Calculated properties

formula & space group & case & functional & remark & result \\
\hline
Cl1 Eu1 O3 Ti1 & C2/m, no. 12 & - & PBEsol+SOC & - & density of states within about 0.4 eV of the Fermi level 0.963 states/eV per atom; largest spin moment on one atom 5.974 μB; largest orbital moment on one atom, in size 1.177 μB \\
Ti4Mo & P-1 & neutral Ti-on-Mo antisite, 30-atom cell & HSE06 & - & density of states within about 0.4 eV of the Fermi level 0.848 states/eV per atom \\
Ir3 Si1 & I4/mcm, no. 140 & - & r²SCAN+SOC & - & density of states within about 0.4 eV of the Fermi level 0.549 states/eV per atom \\
4H-NbSe$_{2}$ & P-6m2, no. 187 & point defect Sn$_\text{Nb}$ (site 1 of 3), 1 in 16 & r²SCAN+D3(BJ) & doubtful: the cells may differ in a second way, such as a distortion that only some of them made, so their differences needn't come from the stated change & density of states within about 0.4 eV of the Fermi level 0.630 states/eV per atom \\